- Ba2InTiS5 in Cmc21, at 300 K: r2SCAN+rVV10 median speed (heat carriers along the best direction) 1.8 km/s, median lifetime (heat carriers along the best direction) 7.6 ps
- LiHSO₄ in #14, holes: r2SCAN + spin-orbit coupling (remark: The holes are so heavy that they may hop rather than move in bands, which the calculation assumes) Seebeck coefficient at 300 K (doping 1e+18 per cm³) 810 μV/K, Seebeck coefficient at 300 K (doping 1e+19 per cm³) 612 μV/K, Seebeck coefficient at 300 K (doping 1e+20 per cm³) 414 μV/K, Seebeck coefficient at 300 K (doping 1e+21 per cm³) 215 μV/K